Computed values

Ni/Si-terminated NiSi(111) with adsorbed SiFCH3 by rev-vdW-DF2 (remark: this method missed its lab check) → formation energy with CH4(g), SiH4(g), HF(g) and H2(g) as reference species -1.81 eV
interstitial O in a-InGaZnO4 at a reduced density of 4.75 g/cm³, at a site where it rests at charge 0 as a peroxide ion, with O bonded to Zn at 2.01 Å, In at 2.25 Å, and O bonded to Ga at 1.90 Å, In at 2.27 Å, Fermi level at the conduction band minimum, against ½O2 by HSE06 (relaxed in HSE06) (remark: a learned potential made the glass; not checked against measurements, and a related check on crystals missed; one site in one model; includes a lasting rearrangement of the glass; a lower form of another sort isn't counted) → charged-state formation energy (q = -1) 0.06 eV
SiH2/HfSi(210) adsorption system (Si-terminated surface, crystal axes chosen so that b < c < a) by optB88-vdW//rev-vdW-DF2 (remark: the same calculation in rev-vdW-DF2 missed its lab check) → formation energy relative to SiH4(g) and H2(g) -0.65 eV
CHOH(ads) on Ru(0001) with an initial EtCp coverage of 1.9 per nm², slab cell with a surface area of 1.59 nm² by rev-vdW-DF2 (remark: this method missed its lab check on clean surfaces; an adsorbed state may be short-lived) → formation energy E_f with respect to gaseous CH4, H2O and H2 1.24 eV
atomic B adsorbed on Si-terminated C54-TiSi2(111) by optB88-vdW//rev-vdW-DF2 (remark: the same calculation in rev-vdW-DF2 missed its lab check; the surface itself rearranges) → formation energy relative to BH3(g) and H2(g) -0.64 eV
Al/Ni-terminated NiAl(110) with adsorbed CH2CCHCC by RPBE//rev-vdW-DF2 (remark: the same calculation in rev-vdW-DF2 missed its lab check) → formation energy relative to CH4(g) and H2(g) 8.57 eV
Ir(211) with adsorbed CCHCH2CCCHCHC by RPBE//rev-vdW-DF2 (remark: the same calculation in rev-vdW-DF2 missed its lab check) → formation energy relative to CH4(g) and H2(g) 10.21 eV
W(N(CH3)2)2 adsorbed on Si-terminated tetragonal WSi2(112) by RPBE//rev-vdW-DF2 (remark: the same calculation in rev-vdW-DF2 missed its lab check) → formation energy relative to W(s), CH4(g), NH3(g) and H2(g) 4.06 eV
CH3N(CH2)NH2 adsorbed on Rh(111) by optB88-vdW//rev-vdW-DF2 (remark: the same calculation in rev-vdW-DF2 missed its lab check) → formation energy E_f with respect to gaseous CH4, NH3 and H2 1.94 eV
Cl-precovered Mo(110) (5.3 Cl per nm²) with adsorbed NH2NH, slab cell with a surface area of 1.12 nm² by rev-vdW-DF2 (remark: this method missed its lab check on clean surfaces; the layer rearranges into a higher form than its reference, and a lower one may exist) → formation energy relative to NH3(g) and H2(g) 0.11 eV, adsorption energy relative to that on the clean surface (positive = destabilized) 0.49 eV
atomic Mo adsorbed on Mo/N-terminated β-Mo2N(001) by r2SCAN+rVV10//rev-vdW-DF2 (remark: the same calculation in rev-vdW-DF2 missed its lab check) → E_form relative to bulk Mo 2.27 eV
an interstitial N2 molecule in amorphous In-Ga-Zn oxide (In:Ga:Zn = 4:1:1), mean over sites beside voids, Fermi level at the conduction band minimum, against N2 gas by DFT (r2SCAN) (remark: a learned potential made the glass; not checked against measurements; without dispersion) → charged-state formation energy (q = 0) 1.00 eV